First-principles data

Formula  Symmetry  Case  Theory  Result
RuNi$_{2}$Cu$_{2}$Al$_{5}$  No. 38  -  HSE12s  density of states within about 0.4 eV of the Fermi level 0.222 states/eV per atom
V$_{3}$Mo$_{2}$Cr$_{4}$  No. 164  (10-10) slab, 10.8 Å thin film  r²SCAN  mean distance to the nearest neighbour 2.438 Å; distance between the film's outermost nuclei 9.435 Å; shortest distance between two atoms 2.326 Å
CsScUSe$_{5}$  No. 63  -  PBEsol+SOC  density of states within about 0.4 eV of the Fermi level 0.734 states/eV per atom; largest spin moment on one atom 1.644 μB; largest orbital moment on one atom, in size 2.824 μB
Fe4RhNi3  Pmma  neutral Rh-on-Ni antisite (site 3 of 3), 32-atom cell, from the pure elements  PBEsol  defect formation energy 0.28 eV